First-principles data

## monoclinic FeLaSrLiO6 (#8)
r²SCAN+U results
theoretical density: 5.65 g/cm3

## dittmarite-type KMgPO4·H2O
r²SCAN+rVV10 results
theoretical density: 2.74 g/cm3
decomposition energy (negative if stable): -20 meV per atom
cohesive energy Ec: 4.79 eV per atom

## rhombohedral AlMn4Mo2Ti (#166)
DFT (r2SCAN) results
theoretical density: 7.86 g/cm3
cohesive energy Ec: 4.10 eV per atom
electronic DOS g(EF): 0.371 per eV per atom

## orthorhombic NaKSiF6 (#33)
DFT (r2SCAN) results
theoretical density: 2.77 g/cm3
decomposition energy (negative if stable): 11 meV per atom
cohesive energy Ec: 4.69 eV per atom

## Na3ScBr6 (Fm-3m)
r²SCAN+rVV10 results
theoretical density: 3.15 g/cm3
decomposition energy (negative if stable): 167 meV per atom
cohesive energy Ec: 3.35 eV per atom

## tetragonal FeBaSb2 (#129)
DFT-PBE results
theoretical density: 6.19 g/cm3
decomposition energy (negative if stable): 111 meV per atom
cohesive energy Ec: 3.49 eV per atom
electronic DOS g(EF): 0.19 per eV per atom

## tetragonal LiGeBO4 (#82)
DFT (r2SCAN) results
theoretical density: 3.71 g/cm3
decomposition energy (negative if stable): 88 meV per atom
cohesive energy Ec: 5.46 eV per atom

## orthorhombic TiCaCs2Se4 (#70)
DFT-PBE results
theoretical density: 3.37 g/cm3
cohesive energy Ec: 3.79 eV per atom

## HfSiO4 (I41/amd)
DFT-PBE results
theoretical density: 6.77 g/cm3
cohesive energy Ec: 7.05 eV per atom
experimental value: density = 6.97 g/cm³ (hafnon (zircon type))

## tetragonal ThOTe (#129)
DFT (r2SCAN) results
theoretical density: 8.52 g/cm3
decomposition energy (negative if stable): -92 meV per atom
cohesive energy Ec: 6.58 eV per atom
experimental value: density = 9.72 g/cm³ (PbFCl type, X-ray density, X-ray diffraction)

## tetragonal MgY2S3F2 (#139)
DFT (r2SCAN) results
theoretical density: 4.11 g/cm3
decomposition energy (negative if stable): 64 meV per atom
cohesive energy Ec: 5.45 eV per atom

## monoclinic NbLaSr2O6 (#7)
DFT (r2SCAN) results
theoretical density: 5.58 g/cm3
decomposition energy (negative if stable): 9 meV per atom
cohesive energy Ec: 6.40 eV per atom

## GaCrS2 (R3m)
r²SCAN+rVV10 results
theoretical density: 4.21 g/cm3
decomposition energy (negative if stable): 176 meV per atom
cohesive energy Ec: 3.92 eV per atom
electronic DOS g(EF): 0.11 per eV per atom

## triclinic N2S4O4 (#1)
PBE+D3 results
theoretical density: 2.13 g/cm3

## triclinic C3H3N3Cl4 (#1)
r²SCAN+D4 results
theoretical density: 1.89 g/cm3
decomposition energy (negative if stable): 387 meV per atom

## K4HgAs2 (R-3m)
r²SCAN+rVV10 results
theoretical density: 3.23 g/cm3
decomposition energy (negative if stable): -67 meV per atom
cohesive energy Ec: 2.06 eV per atom

## trigonal Ni2NaSbO6 (#149)
r²SCAN+U results
theoretical density: 4.69 g/cm3
decomposition energy (negative if stable): 74 meV per atom

## hexagonal AgLuF4 (#174)
DFT (r2SCAN) results
theoretical density: 8.03 g/cm3
decomposition energy (negative if stable): 13 meV per atom
cohesive energy Ec: 5.10 eV per atom

## orthorhombic CuMgGe (#62)
DFT (r2SCAN) results
theoretical density: 5.55 g/cm3
cohesive energy Ec: 3.33 eV per atom
electronic DOS g(EF): 0.307 per eV per atom

## Si2H6S (Pnn2)
r²SCAN+rVV10 results
theoretical density: 1.30 g/cm3
decomposition energy (negative if stable): 0 meV per atom
cohesive energy Ec: 3.10 eV per atom

## rhombohedral ScNi2SbO6 (#146)
r²SCAN+rVV10 results
theoretical density: 5.89 g/cm3
decomposition energy (negative if stable): 1 meV per atom
cohesive energy Ec: 5.45 eV per atom

## RuBe2 (P-62m)
DFT-PBE results
theoretical density: 6.85 g/cm3
cohesive energy Ec: 5.13 eV per atom
electronic DOS g(EF): 0.12 per eV per atom

## orthorhombic Hf2SrBaO6 (#44)
r²SCAN+rVV10 results
theoretical density: 8.03 g/cm3
decomposition energy (negative if stable): 14 meV per atom
cohesive energy Ec: 7.18 eV per atom

## tetragonal TaFeSr2O6 (#87)
r²SCAN+U results
theoretical density: 6.73 g/cm3
decomposition energy (negative if stable): -48 meV per atom